{"formula": "CoSnF7", "sg": "P-1", "xc": "r2SCAN+U+rVV10", "formation energy [eV per atom]": -2.4}
{"formula": "vanadium phosphide", "sg": "I4_1md, tetragonal", "xc": "r2SCAN+rVV10", "formation energy [eV per atom]": -0.9, "measured": "VP (P63/mmc): formation enthalpy -255.2 kJ/mol (298 K, relative to red phosphorus)"}
{"formula": "K3BaNb4O12", "sg": "Im-3m, cubic", "case": "bands: r2scan, kelvin: 600", "xc": "r2SCAN+DMFT on the frontier bands at 600 K, paramagnetic", "paramagnet's gap by DMFT on the frontier bands [eV]": 0.0, "mass enhancement by DMFT on the frontier bands": 1.1, "electronic heat capacity coefficient γ by DMFT on the frontier bands, per formula unit [mJ/(mol K²)]": 7.1, "paramagnet's lasting local moment along one axis by DMFT on the frontier bands [μB]": 0.1}
{"formula": "AgRuO(PO4)", "sg": "C2/c, monoclinic", "xc": "r2SCAN+rVV10", "largest atomic moment [μB]": 0.70, "lead of parallel spins over the best other order [meV per magnetic atom]": -106}
{"formula": "Ba2MnSi2O7Cl", "sg": "P4bm, tetragonal", "xc": "HSE06", "Young's modulus in HSE06 [GPa]": 138, "shear modulus [GPa]": 54.4, "bulk modulus in HSE06 [GPa]": 98, "polycrystalline Poisson's ratio": 0.266}
{"formula": "Ag3ScZrTe5", "sg": "P2_1/m, monoclinic", "xc": "r2SCAN+rVV10", "volume [Å³ per atom]": 26}
{"formula": "Mg2VO3", "sg": "P-3m1, trigonal", "xc": "r2SCAN+U", "gain of a spin spiral over the lowest collinear order [meV per magnetic atom]": 9.7, "twist of the spin spiral [° per nm]": 805, "period of the spin spiral [Å]": 4, "angle from collinear of the spiral's nearest spins that turn [°]": 60}
{"formula": "defect chalcopyrite mercury gallium selenide", "sg": "I-4, tetragonal", "xc": "r2SCAN+rVV10", "shear modulus [GPa]": 21, "Young's modulus [GPa]": 55}
{"formula": "germania(30-1)", "sg": "P2_1/c, monoclinic", "xc": "r²SCAN", "surface energy [J/m²]": 1.5}
{"formula": "BaFeTe3", "sg": "P4_2/m, tetragonal", "xc": "r²SCAN", "largest atomic moment [μB]": 3.16, "magnetisation [T]": 0.00, "size of the spin polarisation at Fermi level [%]": 0.00, "lead of parallel spins over the best other order [meV per magnetic atom]": -194}
{"formula": "MgVBe2", "sg": "P2_1/m, monoclinic", "xc": "r²SCAN", "formation energy [eV per atom]": -0.1}
{"formula": "CuHfO3", "sg": "Cc, monoclinic", "xc": "r²SCAN", "largest atomic moment [μB]": 0.64, "magnetisation [T]": 0.00, "lead of parallel spins over the best other order [meV per magnetic atom]": -13}
{"formula": "TiGaSn", "sg": "P1, triclinic", "xc": "r²SCAN", "magnetic moment [μB per atom]": 0.0}
{"formula": "Cu2TcO3", "sg": "P63/mcm", "xc": "r2SCAN+U", "magnetic moment [μB per atom]": 0.0}
{"formula": "FeVO3", "sg": "R32, rhombohedral", "case": "start: HSE06", "xc": "DFT (HSE06)", "band gap of the HSE06 run from which G0W0 starts [eV]": 1.33}
{"formula": "Mg3TeO5", "sg": "P3121", "case": "no spin", "xc": "r2SCAN+U+rVV10", "formation energy [eV per atom]": -2.4}
{"formula": "chalcopyrite beryllium silicon nitride", "xc": "derived from diffusion Monte Carlo on cohesion (with LDA's fixed nodes) and from the RPA on formation and cohesion (on r2SCAN's orbitals)", "shortfall of the RPA's cohesive energy [eV per atom]": 0.21}
{"formula": "Ti8AlC4", "sg": "I4/m, tetragonal", "xc": "r²SCAN", "shear modulus [GPa]": 73, "Young's modulus [GPa]": 190}
{"formula": "ZrCoNi2P", "sg": "Pmmn", "xc": "r2SCAN+rVV10", "remark": "the magnetic order is undecided", "largest atomic moment [μB]": 1.75, "magnetisation [T]": 0.35, "size of the spin polarisation at Fermi level [%]": 29, "lead of parallel spins over the best other order [meV per magnetic atom]": 1}
{"formula": "lithium manganate(V)", "sg": "Pmn2_1, orthorhombic", "xc": "r²SCAN", "volume [Å³ per atom]": 10}
{"formula": "KCuTe(11-23)", "sg": "P6_3/mmc, hexagonal", "xc": "r2SCAN+rVV10", "surface energy [J/m²]": 0.5}
{"formula": "Ti4Mn6AlGe", "sg": "Amm2, orthorhombic", "xc": "r²SCAN", "shear modulus [GPa]": 86, "Young's modulus [GPa]": 191}
{"formula": "MgZn2GaN3", "sg": "Cm", "xc": "r²SCAN", "magnetic moment [μB per atom]": 0.0}
{"formula": "Ga3AlO3", "sg": "C2/m, monoclinic", "xc": "r²SCAN", "volume [Å³ per atom]": 12}